With GGA-PBEsol, we obtain for LiEuS2 (R-3m, #166) a ΔE(f → empty bands) in the Hubbard-I limit of 7.5 eV.